{"formula": "cubic Zr3Ag", "sg": "No. 223", "xc": "r²SCAN", "C_abs/V of a small sphere in water (400–700 nm) [μm²/μm³]": 16, "C_abs/V of a small sphere in water (700–1350 nm) [μm²/μm³]": 3.2}
{"formula": "monoclinic Mg2VCl6", "sg": "No. 12", "xc": "r2SCAN+U+rVV10", "occupation n_3d per V atom": 3.6, "VBM-referenced center of mass of the occupied V 3d partial DOS [eV]": -0.82, "occupation n_3p per Cl atom": 5.7, "VBM-referenced center of mass of the occupied Cl 3p partial DOS [eV]": -3.70}